Calculated properties

1. orthorhombic C2GeSi3 (Imm2), (100) face, 9.6 Å film: PBE electron affinity (EA) 4.6 eV
2. CsGaS2-mC16, (001) face, 5.5 Å film: PBEsol electron affinity (EA) 1.6 eV
3. Li3PSe4 (I-42m), (100) surface, 8.9 Å film: RPBE+D3 electron affinity (EA) 4.0 eV
4. InSb, (110) film, about 14 Å thick, with As for the outermost Sb: PBEsol+D3(BJ) electron affinity (EA) 4.0 eV
5. rhombohedral zinc silicon nitride (ZnSiN2) (R3m), (11-20) face, 4.6 Å film: PBEsol electron affinity (EA) 4.6 eV
6. β-Ge3N4 (P63/m), (0001) surface, 6.2 Å film: HSE06 electron affinity (EA) 4.8 eV
7. wurtzite CdS (P63mc), (11-20) surface, 8.4 Å film: PBEsol electron affinity (EA) 4.4 eV [experimental value: CdS (P63mc): electron affinity 4.5 eV]
8. rhombohedral BiSbSeTe2 (R3m), 2D slab, 2 layers: PBE+D3(BJ) (remark: doubtful) electron affinity (EA) 4.4 eV
9. rock-salt scandium(III) nitride (Fm-3m), (110) face, 16.0 Å film: PBE electron affinity (EA) 3.2 eV
10. hexagonal AlN3Sr3 (P63/m), (0001) face, 13.3 Å film: PBE electron affinity (EA) 2.7 eV
11. rhombohedral AlMgO4Sc (R3m), (11-20) face, 8.1 Å film: LDA electron affinity (EA) 2.4 eV
12. orthorhombic silicon(IV) oxide (SiO2) (Pna21), (010) face, 10.7 Å film: PBE electron affinity (EA) 4.3 eV [experimental value: SiO2 (amorphous): electron affinity 0.9 eV (298 K)]
13. antifluorite Mg2Ge (Fm-3m), (111) surface, 11.0 Å film: r2SCAN electron affinity (EA) 2.5 eV
14. GeCSi6 (Cm), (010) surface, 9.1 Å film: r2SCAN electron affinity (EA) 5.0 eV
15. Si2GeN4 (P21/m), (010) surface, 4.4 Å film: LDA electron affinity (EA) 5.5 eV
16. 2H β-gallium monoselenide, 2D slab, 1 layer: HSE06@PBE electron affinity (EA) 3.5 eV [experimental value: GaSe (phase not stated): electron affinity 3.35 eV]